First-principles data

| compound | case | functional | Wiberg index of the scissile Si–B bond to the leaving group | IAO partial charge of the central Si [e] | q_IAO(leaving B) [e] | Wiberg index of the developing Si···F bond |
|---|---|---|---|---|---|---|
| the third transition state in the aqueous cleavage of the Si-B bond of SiH2(OH)-BH3⁻ (a cluster model of boron-doped silicon) by F⁻ with NH4⁺ | 3 further explicit waters, etchant at 1 mol/L, its parts already together, direct path with no adduct; at this point: Si-F forms and Si-B breaks | ωB97M-V/SMD//B3LYP-D4 | 0.20 | 1.24 | -0.35 | 0.11 |